Simulation summary

At the r2SCAN meta-GGA level, a Ga atom (bonded to 4 O at 1.81 to 1.85 Å) in reduced-density amorphous InGaZnO₄ (ρ = 5.24 g cm⁻³) (non-defective cell, melt-quench realization 6) (remark: such values missed their lab check; a learned potential made the glass) shows a quadrupole coupling C_Q of ⁷¹Ga of 10.7 MHz and a field-gradient asymmetry η of 0.86.